We ran optB88-vdW on rev-vdW-DF2 geometries on an ordered monolayer of the thiol C7H8S (R-SH → RS* + ½ H2, R = benzyl) on bare Ta(110) surface (2-molecule cell, 5.21 molecules/nm²) (remark: this kind of calculation missed its lab check; such changes were mostly too negative; noisy by about 0.05 eV) and found that its ΔΦ is -2.09 eV.